{"formula": "Zn3SSeTe", "sg": "#8", "case": "shear strain of +2.25% between the [001] and [010] directions", "xc": "PBEsol", "remark": "without LO-TO splitting", "top zone-centre optical mode [1/cm]": 303}